Simulation summary

Task: estimate the r2SCAN result for CaLaY intermetallic (No. 129).
Answer: volume 38.3 Å³ per atom

Task: estimate the r2SCAN result for ScTi$_{2}$Ru$_{3}$ intermetallic (No. 123).
Answer: states at the Fermi level per eV per atom of its element (Sc 3d) 0.27, states at the Fermi level per eV per atom of its element (Ti 3d) 0.26 and states at the Fermi level per eV per atom of its element (Ru 4d) 0.15

Task: estimate the r2SCAN result for Ti$_{6}$SiN$_{4}$ (No. 63).
Answer: permittivity at 633 nm (ε1) -5.2 and permittivity at 633 nm (ε2) 21

Task: estimate the r2SCAN result for MgHf$_{4}$Rh$_{5}$ intermetallic (No. 123).
Answer: plasma frequency 4.75 eV, rms Fermi velocity 5.00 ×10⁵ m/s, resistivity times mean free path 11.3 ×10⁻¹⁶ Ω m², lowest plasma frequency 2.02 eV, highest plasma frequency 5.64 eV and resistivity times mean free path along best axis 8.10 ×10⁻¹⁶ Ω m²